Calculated properties

Calculations on Mn_Ga–Cd_Ga in α-GaN (charge +1, spin 1, about Cs symmetry, nucleus: Ga with 4 N at 1.92 to 2.03 Å, 3.2 Å from the atom with the most spin, mean of 2 alike) with HSE (remark: the isotropic part lacks core polarization) yield a ⁶⁹Ga A-tensor eigenvalue of least magnitude of 25.0 MHz, a middle principal value of A(⁶⁹Ga) by magnitude of 25.3 MHz and a ⁶⁹Ga principal hyperfine coupling constant (largest in magnitude) of 30.8 MHz.